Computed values

β-Si3N4(10-10) with 4.5 NH2 and 4.5 NH per nm², surface N atom (bonded to 2 H and Si, and to Hf of the adsorbate; donating an H bond to N; level with the adsorbate-free surface's top heavy atom) beside the adsorbed product of the step N-H* + HfCl4 → N-HfCl3* + HCl, coverage 0.76 per nm²
functional: r²SCAN ΔSCF on r²SCAN+rVV10 geometries
remark: its lab check passed, but had no case like this; the product may have lower forms
core-level N 1s binding energy (from the vacuum level of the adsorbate-free surface, calibrated to one measured line): 403.09 eV
core-level N 1s binding-energy shift (relative to the substrate's own line): 1.74 eV
initial-state part of the N 1s shift (relative to the substrate's own line): 1.15 eV
final-state (screening) part of the N 1s shift (relative to the substrate's own line): 0.59 eV

Pd3Ca2Ge (#166)
functional: LAK
remark: not checked against measurements
product ρλ of resistivity and mean free path (constant mean free path, along a): 32.9 ×10⁻¹⁶ Ω m²
product ρλ of resistivity and mean free path (constant mean free path, along c): 16.8 ×10⁻¹⁶ Ω m²
product ρλ of resistivity and mean free path (constant mean free path, averaged over directions): 25.0 ×10⁻¹⁶ Ω m²

Ir self-diffusion along the Σ3 (111)[1-10] symmetric tilt grain boundary in fcc Ir
functional: PBEsol
remark: the same calculation in r2SCAN missed its lab check
activation energy including any defect formation (along [1-10]): 3.96 eV
activation energy including any defect formation (along [11-2]): 3.96 eV
activation energy in the easiest direction minus the bulk's: -0.74 eV

the reaction AlF2I* → AlF2* + I* on Al/Ni-terminated NiAl(110)
functional: optB88-vdW//rev-vdW-DF2
remark: this method puts whole depositions too far uphill; a bond is so stretched that an adsorbate may be little more than its pieces
reaction energy (each species adsorbed separately): -0.06 eV

bare Cu(111), recoil ejection of Cu from the surface, kick along the outward normal to the Cu atom, which has 9 Cu-Cu bonds to the surface and is outermost, 0.66 nm² cell at 0 K
functional: r²SCAN molecular dynamics
remark: this method missed its lab check on differences between elements' cohesive energies; may be off, as the trajectory didn't conserve energy well; from the kinematics of one elastic head-on hit from behind, so not a sputtering threshold
minimum He ion energy to give the threshold recoil: 22.5 eV
minimum Ne ion energy to give the threshold recoil: 6.87 eV
minimum Ar ion energy to give the threshold recoil: 5.30 eV
minimum Kr ion energy to give the threshold recoil: 5.12 eV
minimum Xe ion energy to give the threshold recoil: 5.72 eV
minimum electron energy to give the threshold recoil: 129 keV

isolated neutral F–Cl atom pair, lowest-energy electronic state found
functional: scalar-relativistic r²SCAN
energy of the next electron configuration found above the lowest (0.4 Å apart): 0.51 eV
energy of the next electron configuration found above the lowest (0.45 Å apart): 0.72 eV

amorphous HfO2 surface with 6.7 OH groups per nm² after bis(ethylcyclopentadienyl)ruthenium reacts with O-H* to form O-Ru(EtCp)* and release ethylcyclopentadiene, reaction Ru(EtCp)* + H2 → RuH* + EtCpH, surface cell area 1.19 nm²
functional: HSE06-D3(BJ)//r²SCAN+rVV10
remark: not checked against measurements; one patch of a glass that a learned potential made; other bonds change too
reaction energy (from the separated reactants to the separated products): 2.62 eV

Si-C bond breaking by aqueous F⁻ etchant on SiC or SiCO (both represented by the Si(CH2SiH3)2(OH)-CH2SiH3 cluster), adduct-free direct alternative to the lowest reaction path identified, at 1 M etchant with 3 more explicit waters
functional: ωB97M-V/C-PCM//B3LYP-D4
remark: this method missed its lab check
Gibbs energy barrier at 25 °C (largest rise from the reactants or any minimum reached first): 143.5 kJ/mol